Simulation summary

| Crystal | Symmetry | System | Method | Remark | Result |
|---|---|---|---|---|---|
| BaTiO$_{3}$ in its perovskite form | - | (111) film at +2% biaxial strain, space group Cm, pseudocubic axes a ≤ b ≤ c, single domain at 0 K and fixed strain | LDA | the same calculation in r2SCAN+rVV10 missed its lab check; the cell is polar, so this may be a frozen ferroelectric's response | relative permittivity normal to the film between −1 and +1 MV/cm 48.4; through-thickness polarization induced by a 1 MV/cm field (polarity with the weaker response) 4.19 μC/cm2; out-of-plane W$_{st}$ at 1 MV/cm (stiffer field polarity) 2.11 J/cm³ |
| α-cristobalite SiO$_{2}$(101) with 4.9 Q3 silanols (single Si-OH) per nm² | - | reaction O-MoCl3(OH)* + H2O → O-MoCl2(OH)2* + HCl (co-reactant's ligand exchange; following O-H* + MoCl5 → O-MoCl4* + HCl and then O-MoCl4* + H2O → O-MoCl3(OH)* + HCl; the grafted Mo is bonded to one O of the surface), 1.63 nm² cell | r2SCAN+rVV10 | - | length of the newly formed Mo-O bond in the product 1.90 Å; length of the newly formed H-O bond in the product 0.97 Å |
| gas-phase dissociative ionization e⁻ + HfPhCl3 → HfPhCl2⁺ (rearranged) + Cl + 2 e⁻ | - | - | PBE0-D3(BJ)//ωB97X-D3(BJ) | not checked against measurements | minimum energy thermochemically required for the reaction at 0 K 11.94 eV |
| amorphous InGaZnO$_{4}$ | - | Ga atom (bonded to 4 O; 3.60 Å from the defect) at an O vacancy holding two H (charge 0; as two H on metals; the missing O was bonded to 2 In, 1 Ga and 1 Zn; nearest metals In at 2.1 Å, Zn at 2.2 Å, Ga at 2.3 Å, In at 2.6 Å and Zn at 3.0 Å) | r²SCAN | not checked against measurements; a learned potential made the glass; with the core hole its sign may differ | initial-state gallium 1s core-electron binding energy minus its mean value in the film without defects -0.04 eV; Ga 1s binding energy shift without final-state effects, relative to the same atom in the absence of the defect -0.07 eV |
| CH$_{3}$CHC(O)CHCHCCH* + O* → CH$_{2}$CHC(O)CHCHCCH* + OH* on Mo(110) | - | - | r2SCAN+rVV10//rev-vdW-DF2 | not checked against measurements | ΔE$_{r}$ (each adsorbed species calculated separately) 0.49 eV |
| reactant complex of the gas-phase reaction Hf(N(CH3)2)3Cp + SiH3OH → Hf(N(CH3)2)2(OSiH3)Cp + HN(CH3)2 | - | singlet; second reactant: a molecular model of a lone silanol, in its smallest model; surface modeled: silica | ωB97X-D3(BJ) | - | entropy relative to the separated reactants at 298 K and 1 bar -226.5 J/(mol K); N···Si separation in the additional bonding contact between the reactants 1.98 Å; bond order (Mayer) of the additional N···Si bonding interaction between the reactants 0.62; sum of Hirshfeld charges on the atoms of the first reactant 0.14 e |
| reaction in water in which H$_{2}$SO$_{5}$ oxidizes the Si–C bond of SiF$_{3}$-CH$_{3}$ (a molecular model of an organosilicate low-k material) | - | 3 further explicit waters, etchant at 1 mol/L, its parts already together, multistep oxidation | LC-ωPBE-D3(BJ)/SMD//B3LYP-D4 | this method missed its lab check; B3LYP-D4 and ωB97M-V disagree, so the saddle may be misplaced | ΔG‡(25 °C, largest rise from reactants or any earlier minimum) 176.6 kJ/mol; base-10 logarithm of the per-bond Eyring rate in s⁻¹ at 25 °C and a pre-associated etchant concentration of 1 mol L⁻¹ -18.1 |
| an extra Mg atom in porous organosilicate glass (SiCOH) with two methyl groups to three Si | - | charge +2, mean over cells | r²SCAN | the glass is a bond-switching model | Bader net charge q$_{B}$ of Mg at the top of the migration barrier 1.78 e; total magnetic moment at the transition state of migration 0 μ_B; closest-atom distance from Mg in the transition-state configuration for migration 1.97 Å; glass strain energy at the top of the migration barrier 1.98 eV |
| bare Pt(111) | - | one impact of a neutral 6.8 eV Xe atom, incident at 45° from the normal, on a line that passes 0.88 Å from Pt at the top and 1.29 Å from Pt at the top, slab at 0 K | PBEsol molecular dynamics | not checked against measurements; one trajectory, not a mean | final translational energy E$_{f}$ of scattered Xe 2.88 eV; fraction of incident energy retained by the reflected Xe 42.3 % |
| surface reaction HCl* + O* → OH* + Cl* on the Si-terminated CoSi$_{2}$(111) surface | - | - | rev-vdW-DF2 | - | breaking Cl-H bond distance at the TS 1.30 Å; H-O bond length in the transition state (forming bond) 3.10 Å; magnitude of the TS imaginary frequency with the slab atoms held fixed 217 1/cm; q$_{Bader}$(ads) at the TS -1.36 e; ΔZPE‡ (forward) -0.01 eV |
| a 6-atom Al cluster on Al(111) | - | lowest form found, unreacted with the surface | GGA-PBEsol | the same calculation in r2SCAN+rVV10 missed its lab check; a larger cell may hold a lower, longer shape | average adatom–adatom binding energy per atom of the cluster, isolated-adatom reference (positive = attractive) 0.50 eV; single-atom removal energy, referenced to an isolated adatom on the surface 0.66 eV; energy per atom above the bulk-metal reference 0.34 eV; binding energy per atom relative to free atoms (positive = bound) 3.47 eV; splitting energy into 4-atom + 2-atom adsorbed clusters 0.92 eV; splitting energy into 3-atom + 3-atom adsorbed clusters 0.90 eV |
| amorphous In-Ga-Zn-O (In:Ga:Zn = 1:1:4) | - | O atom (bonded to 1 Ga and 2 Zn; 2.96 Å from the defect) at an O vacancy (charge +2; the missing O was bonded to 1 In and 3 Zn; nearest metals Zn at 2.4 Å, Zn at 2.4 Å, Zn at 2.4 Å, In at 2.6 Å and Zn at 3.1 Å) | LAK on r2SCAN geometries | such values missed their lab check; a learned potential made the glass; includes a lasting rearrangement of the glass | nuclear quadrupole coupling constant C_Q of ¹⁷O 3.43 MHz |
| dissociative electron ionisation of an isolated SiF(NCO) molecule giving neutral Si(NCO), F⁺ and 2 outgoing electrons | - | - | CCSD(T)//ωB97X-D3(BJ) | not checked against measurements | minimum energy thermochemically required for the reaction at 0 K 23.68 eV |
| Σ39 (752)[-111] symmetric tilt grain boundary in bcc W | - | - | PBEsol + Landauer transport | the same calculation in r2SCAN missed its lab check | area-normalized resistance 1.23 fΩ m²; mean electron reflection probability 52.9 %; ballistic Landauer conductance per unit area 0.4291 ×10¹⁵ S/m² |
| isolated neutral K–Te diatomic system | - | lowest electronic state found, classical scattering by the repulsive part of the potential, by centre-of-mass energy | scalar-relativistic PBE0 | not checked against measurements | diffusion cross-section Q⁽¹⁾ at E = 100 eV 4.91 Å²; diffusion cross-section Q⁽¹⁾ at E = 300 eV 2.89 Å²; diffusion cross-section Q⁽¹⁾ at E = 1000 eV 1.44 Å²; diffusion cross-section Q⁽¹⁾ at E = 3000 eV 0.706 Å² |
| aqueous-phase transformation of octahedral [TiF$_{2}$(OH)$_{3}$(H$_{2}$O)]⁻ (S = 0) into trigonal bipyramidal [TiF$_{2}$(OH)$_{3}$]⁻ (S = 0) | - | balanced by liquid water | ωB97M-V/SMD//B3LYP-D4 with 12 explicit outer waters and a learned potential's vibrations | not checked against measurements; unsure by about 10 kJ/mol | standard Gibbs energy difference (products − reactants) at 25 °C 2.0 kJ/mol |
| transition state of the gas-phase reaction Ru(chd)(CO)2 + Si(OH)3(Si(OH)3) → Ru(Si(OH)3)2(chd)(CO)2 | - | singlet path; second reactant: a molecular model of an oxygen vacancy, which is an Si-Si bond; surface modeled: silica; chd: 1,3-cyclohexadiene | ωB97X-D3(BJ) | - | Si···Si distance (breaking bond) 2.36 Å; MBO(Si–Si) for the bond being broken 0.81; Ru-Si distance (shorter forming bond) 3.19 Å; Ru-Si Mayer bond order (shorter forming bond) 0.09; Ru-Si distance (longer forming bond) 3.28 Å; Ru-Si Mayer bond order (longer forming bond) 0.09 |
| amorphous Ga-Zn oxide (Ga:Zn = 5:1) | - | Ga atom (with a share of the trapped electrons; neighbours O at 1.87, 1.91 and 1.97 Å; nearest metal Ga at 2.43 Å; 1.85 Å from the defect) at an O vacancy holding one H (charge -1; as H on metal; the missing O was bonded to 3 Ga; nearest metals Ga at 1.6 Å, Ga at 1.8 Å, Ga at 2.1 Å, Ga at 3.4 Å and Ga at 3.4 Å) | LAK on r2SCAN geometries | such values missed their lab check; a learned potential made the glass; metals trap two of the electrons, and in HSE06 such forms are almost never as stable as charge +1 | C_Q (e²qQ/h) of ⁷¹Ga -32.0 MHz; η (EFG) 0.37 |
| complex of one oxygen vacancy and 2 hydrogen atoms near the a-Al$_{2}$O$_{3}$/a-InGaZnO$_{4}$ interface | - | 0.7 Å into the amorphous InGaZnO4 from interface 2 | r²SCAN | one site in one model; a lower structure may be missing; the passivant doesn't stay bonded at the defect; an unsure charge correction; its depth differs with its charge; not checked against measurements | energy of reaction for passivation, atoms referenced to H$_{2}$ molecules, Fermi energy at midgap of a-InGaZnO$_{4}$ (negative = exothermic) -3.38 eV |
| SiCl2CH3* → SiClCH3* + Cl* on the Si-terminated Mo3Si(110) surface | - | - | r2SCAN+rVV10//rev-vdW-DF2 | the same calculation in rev-vdW-DF2 missed its lab check | activation energy from the adsorbed reactant 0.31 eV |
| Si | Fd$\bar{3}$m | interstitial carbon atom at a 90° Shockley partial dislocation, Burgers vector 1/6⟨112⟩, line along ⟨110⟩, glide plane (111), core structure: glide set, with the single-period reconstruction, one defect per 15.4 Å of line | HSE06 on r2SCAN geometries | the same calculation in r2SCAN missed its lab check | defect–dislocation interaction energy, attraction counted as positive, Fermi energy 0.1 eV above the valence band edge 1.89 eV; defect–dislocation interaction energy, attraction counted as positive, Fermi energy 0.98 eV above the valence band edge 2.45 eV |
| the aqueous cleavage of the Si-H bond of Si(SiH3)3-H (a cluster model of silicon) by OH⁻ with N(CH3)4⁺ | - | 3 further explicit waters, etchant at 1 mol/L, its parts already together, associative path | LC-ωPBE-D3(BJ)/SMD//B3LYP-D4 | this method missed its lab check | ΔG‡(25 °C, largest rise from reactants or any earlier minimum) 80.4 kJ/mol; base-10 logarithm of the per-bond Eyring rate in s⁻¹ at 25 °C and a pre-associated etchant concentration of 1 mol L⁻¹ -1.3 |
| H-terminated Si$_{0.5}$Ge$_{0.5}$(100)-(2×1) with one H per dimer atom | - | etch step (*Ge)(*GeH)(*Si)SiH + H2O2(g) → (*Ge)(*GeH)SiH(OH) + *Si(OH) (H2O2 breaking the Si-Si back bond), at the Si that starts bonded to H at 1.49, Si at 2.36, Ge at 2.40 and Ge at 2.45 Å, whose 2.36 Å bond breaks, 1.22 nm² cell | r2SCAN+rVV10 | not checked against measurements; one random arrangement of the alloy | ΔE$_{rxn}$ from isolated reactants to product -4.29 eV |
| (110)-oriented 180° domain boundary in polar orthorhombic Hf$_{0.75}$Zr$_{0.25}$O$_{2}$, space group Pca2_1 | - | with the tetragonal pattern kept and the polar layers shifted by half a cell, cations ordered with one Zr in each 12-atom cell | r2SCAN+rVV10 | not checked against measurements | ΔP across the wall (O staying in its cation tetrahedron) 108.0 μC/cm2; expansion normal to the domain wall 9 pm |
| isolated neutral Rh–Xe diatomic system | - | lowest electronic state found, classical scattering by the repulsive part of the potential, by centre-of-mass energy | scalar-relativistic ωB97M-V | not checked against measurements | diffusion cross-section Q⁽¹⁾ at E = 100 eV 5.42 Å²; diffusion cross-section Q⁽¹⁾ at E = 300 eV 3.55 Å²; diffusion cross-section Q⁽¹⁾ at E = 1000 eV 2.00 Å²; diffusion cross-section Q⁽¹⁾ at E = 3000 eV 1.08 Å² |
| aqueous-phase scission of the silicon–oxygen bond in Si(OSiH$_{3}$)$_{2}$Cl-OSiH$_{3}$ (a molecular model for SiO$_{2}$) by the F⁻ ion | - | 3 further explicit waters, etchant at 1 mol/L, associative path | ωB97M-V/SMD//B3LYP-D4 | this method missed its lab check | electronic energy of the reactant complex relative to the isolated reactants -44.6 kJ/mol; electronic energy ΔE of the first TS (formation of the silicon-fluorine bond) with the isolated reactants as zero -49.5 kJ/mol; electronic energy of the adduct intermediate relative to the separated reactants -83.9 kJ/mol; electronic energy of the silicon–oxygen bond cleavage transition state (TS2) referenced to the infinitely separated reactants 7.3 kJ/mol; ΔE$_{elec}$ of the product complex vs. separated reactants -72.8 kJ/mol |
| GaAs | - | H interstitial (H$_\text{i}$), charge +1, C3v symmetry | PBEsol at r2SCAN's lattice | - | H–As bond length at the defect (64-site supercell, single k-point) 1.559 Å |
| reaction N2H4* → 2 NH2* on Ir(111) precovered with 1.9 (MeCp) per nm² | - | 1.61 nm² cell | rev-vdW-DF2 | this method missed its lab check on clean surfaces' barriers | activation energy from the adsorbed reactant 0.30 eV; E$_{a}$,rev (from separately adsorbed products) 1.35 eV |
| the reaction Al(CH3)F2* → AlF2* + CH3* on Al-terminated RuAl(100) | - | - | RPBE//rev-vdW-DF2 | this method puts whole depositions too far uphill | ΔE$_{r}$ (each adsorbed species calculated separately) 0.82 eV |
| In-substituted wurtzite AlN (33.3% cation-site substitution) | - | (0001) film at -1% biaxial strain, one quasi-random Al32In16N48 cell, single domain | r²SCAN | the same calculation in r2SCAN+rVV10 missed its lab check | effective piezoelectric coefficient d$_{33}$,f of a clamped film along the film normal 3.11 pm/V |
| GaN(0001), with three Cl for every four top Ga atoms | - | etch step *GaCl2 + *N + HF(g) + HF(g) → *GaCl2-F + *N-H + HF(g) (HF splitting its H-F bond over GaCl2 and N, with a second HF as the proton's relay), 1.05 nm² cell | r2SCAN+rVV10 | other bonds change too; the polar slab has an unscreened field; the product isn't quite the equation's | difference in zero-point vibrational energy between the separated products and the separated reactants 0.13 eV |
| cyclo[CH$_{2}$CH$_{2}$CH$_{2}$CH$_{2}$CH$_{2}$CH$_{2}$CH$_{2}$CH](ads) → cyclo[CH$_{2}$CH$_{2}$CH$_{2}$CH$_{2}$CH$_{2}$CH$_{2}$CHCH](ads) + H(ads) on the Al-terminated (001) surface of θ-CuAl$_{2}$ | - | - | harmonic transition-state theory on RPBE//rev-vdW-DF2 | - | log10(k$_{1}$/s⁻¹), forward step, T = 200 °C 2.1; log10(k$_{1}$/s⁻¹), forward step, T = 300 °C 4.0; log10(k$_{1}$/s⁻¹), forward step, T = 400 °C 5.4; log10 of the backward rate constant in site⁻¹ s⁻¹ at 300 °C and unit coverages 5.3 |